| compound | space group | system | functional | remark | result |
|---|---|---|---|---|---|
| TaNb₂ReS₈ (tantalum niobium rhenium sulfide) | P2/m, no. 10 | - | optB88-vdW | - | volume 20 Å3/atom |
| fluorite-type CoSi2 | Fm-3m | - | GGA-PBEsol | - | density of states within about 0.2 eV of the Fermi energy 0.342 states/eV per atom; avg. Fermi velocity v_F 7.488 10⁵ m/s; energy relative to the Cmce phase -22.31 meV per atom |
| InCs₂SbBr₆ | Fm-3m, no. 225 | - | GGA-PBE | - | VRH shear modulus G 7.19 GPa; modulus of elasticity (Hill average) 19.21 GPa; elastic tensor component C11 46.44 GPa; elastic tensor component C12 6.06 GPa; elastic tensor component C44 2.98 GPa; Poisson's ratio from the Hill-averaged bulk and shear moduli 0.336 |
| AlBNAs | Pmm2, no. 25 | with the lattice vectors of AlBNP | PBE+D3(BJ) | - | mean nearest-neighbor separation 1.664 Å; first-shell ⟨d⟩ at the As site 1.929 Å |
| ordered CrP₀.₅As₀.₅ | Pmn2₁, no. 31 | [010] axis strained uniaxially by +3% | MACE-MPA-0 (machine-learned potential) | - | volume 14 Å3/atom |
| GeSiCSn | R3m, no. 160 | - | GGA-PBEsol | doubtful: it includes the strain energy of another functional's geometry | ΔE_f 0.2 eV per atom |
| tellurium monoiodide | - | 2D sheet, biaxial strain ε_∥ = +1.5% | WC | - | ionization potential 5.4 eV |
| aluminum niobate | Cmmm, no. 65 | +2.4% (010) biaxial strain | r²SCAN | - | energy relative to the unstrained structure 20.14 meV per atom; mean in-plane stress σ_∥ (positive = tensile) 12.71 GPa |